Computed values

HgZnFe₆C₂ in Fm3̄m / PBE (remark: doubtful) / enthalpy of mixing ΔH_mix from the Pm3̄m end members Fe₃ZnC and Fe₃HgC 13.98 meV/atom
AlInScY₂N₅ in Imm2 / LDA / electron effective mass 0.32 m_0
ZrHf₂S₆ in C2/m / PBE+D3(BJ) / unit-cell parameter a 13.08 Å / lattice constant b 3.616 Å / c-axis length 8.492 Å / crystal density 5.457 g/cm3 / mean nearest-neighbour distance 2.542 Å / angle β between the conventional lattice vectors a and c 103.9 deg
ZrHfSi₂O₈ in I4̄m2, neutral missing Si atom (site 1 of 2), simulation box of 36 atoms / PBE / total spin magnetic moment of the cell 4 μB / maximum local spin moment 0.700 μB
MnP in Pnma / PBEsol / net magnetization 0.6 μB per atom; vs expt.: saturation moment per atom = 0.65 μB (MnP type, saturation magnetisation)
Cr₄CdMgSe₈ in F4̄3m / PBEsol+U / net magnetization 0.9 μB per atom
RuMoV₂ in Fm3̄m / PBEsol / electronic density of states near the Fermi level (within about 0.2 eV) 0.524 states/eV per atom
ordered CoGe₀.₂₅Si₀.₇₅ in R3, substitutional Cu on the Ge site, 1 of 4 replaced / PBE (remark: doubtful: the moment doesn't fit the electron count, so bands are partly filled on this k-mesh) / total spin magnetic moment of the cell 2.752 μB / maximum local spin moment 0.226 μB
AlTi₂C MAX phase (112̄0) in P6₃/mmc, 7.7 Å thin film / r²SCAN / electronic density of states near the Fermi level (within about 0.2 eV) 0.745 states/eV per atom
Rh₂BaAsP in I4mm, neutral P antisite on the As site, simulation box of 25 atoms / PBEsol / mean radial displacement of the defect's first coordination shell (positive outward) -0.028 Å / max. displacement of host atoms 0.058 Å
Al3PN2 in Cmc21, (110) surface, 5.0 Å film / PBE / calculated band gap 2.0 eV
ordered Ge₀.₅Si₀.₅P in Cm, two-dimensional (2D) nanosheet, 2 monolayers / PBE+D3(BJ) (remark: doubtful) / ionization potential 4.9 eV